We ran HSE06 hybrid DFT on the (0 1 0) facet of ordered In0.75Ga0.25P0.75Sb0.25 (Amm2, No. 38) (8.4 Å film) and found that its computed Eg^dir is 0.886 eV.
We ran DFT-LDA on a neutral Zr vacancy (16-fold site) in Zr4SiC2 (P21/m) (28-atom cell) and found that its near-Fermi-level density of states (DOS, window half-width ≈ 0.4 eV) is 0.515 states/eV per atom.
We ran r2SCAN+SOC on the (10-10) facet of MgYAu2 (P63/mmc, No. 194) (8.0 Å film) and found that its work function Φ is 3.9 eV.
When TiNi2ZnAl4 (C2/m, No. 12) is calculated with HISS, the near-Fermi-level density of states (DOS, window half-width ≈ 0.4 eV) is 0.297 states/eV per atom.